First-principles data

1. SrCaCu2As2 (#164), (11-20) surface, 4.2 Å thick layer: r²SCAN surface formation energy 1.0 J/m2
2. Ta3NbP4 (#44), (100) surface, 8.2 Å thick layer: r²SCAN+SOC (remark: doubtful: it includes the strain energy of another functional's geometry) surface formation energy 2.6 J/m2